Y2CaTe4 [P2/m], electrons as charge carriers; r²SCAN + SOC (remark: The undoped crystal's own electrons and holes change the coefficient by 10 μV/K or more up to 10¹⁹ per cm³ at 900 K, and the second set's often at heavier doping and lower temperature too. Those values hang on the gap, and on giving electrons and holes the same relaxation time. r2SCAN usually makes a gap too narrow. HSE06 gives these bands a gap of 0.90 eV); thermoelectric power (TEP) at 300 K with doping of 1e+18 per cubic centimetre: -428 uV/K; thermoelectric power (TEP) at 300 K with doping of 1e+19 per cubic centimetre: -237 uV/K; thermoelectric power (TEP) at 300 K with doping of 1e+20 per cubic centimetre: -98 uV/K; thermoelectric power (TEP) at 300 K with doping of 1e+21 per cubic centimetre: -34 uV/K